DFT (r2SCAN) predicts that Pr2Ni3Si5 in #72 has a bulk resistivity at room temperature of 24.2 micro-ohm cm. DFT-PBEsol gives Y4Al2O in #139 a bulk resistivity at room temperature of 87.9 micro-ohm cm.